DFT results

We ran PBEsol on Au₄Sn (I4/m, No. 87) and found that its density of states within about 0.4 eV of the Fermi energy is 0.306 states/eV per atom.
When neutral Vac_Ta in Ta₂WSi₂ (P4/mbm, No. 127) (30-atom cell) is calculated with HSE12s, the density of states within about 0.4 eV of the Fermi energy is 0.388 states/eV per atom.
We ran r2SCAN on a neutral Mg-on-La antisite in Ca2Mg3La (P4/mmm) (72-atom cell) and found that its density of states within about 0.4 eV of the Fermi energy is 0.862 states/eV per atom.
We ran rSCAN on Ti_Zr in dizirconium carbide (P3̄m1, No. 164) (25% Ti) and found that its density of states within about 0.4 eV of the Fermi energy is 0.769 states/eV per atom.